{"compound": "RbCoCl3", "space_group": "P4/mmm, No. 123", "system": "double counting: following, kelvin: 600", "method": "PBEsol+DMFT at 600 K, paramagnetic", "Eg (DMFT, paramagnetic) [eV]": 3.0, "largest PM-state long-lived site magnetic moment along one axis calculated with DMFT [Bohr magnetons]": 2.9, "max. local √⟨m_z²⟩ (DMFT) [Bohr magnetons]": 2.90}
{"compound": "Ca2VO4", "space_group": "I4/mmm, No. 139", "system": "double counting: following, kelvin: 600", "method": "PBEsol+DMFT at 600 K, paramagnetic", "Eg (DMFT, paramagnetic) [eV]": 0.0, "effective mass enhancement from dynamical mean-field theory": 2.0, "electronic specific heat coefficient γ per formula unit from dynamical mean-field theory [mJ/(mol K²)]": 28.2, "largest PM-state long-lived site magnetic moment along one axis calculated with DMFT [Bohr magnetons]": 0.6, "max. local √⟨m_z²⟩ (DMFT) [Bohr magnetons]": 1.57}
{"compound": "Mg5Ni2O8", "space_group": "Immm", "system": "double counting: following, kelvin: 600", "method": "PBEsol+DMFT at 600 K, paramagnetic", "Eg (DMFT, paramagnetic) [eV]": 1.2}
{"compound": "Rb3V2Br9", "space_group": "P63/mmc, No. 194", "system": "u: 4.8, double counting: following, kelvin: 600", "method": "PBEsol+DMFT at 600 K with U = 4.8 eV, paramagnetic", "Eg (DMFT, paramagnetic) [eV]": 0.4, "largest PM-state long-lived site magnetic moment along one axis calculated with DMFT [Bohr magnetons]": 2.1, "max. local √⟨m_z²⟩ (DMFT) [Bohr magnetons]": 2.32}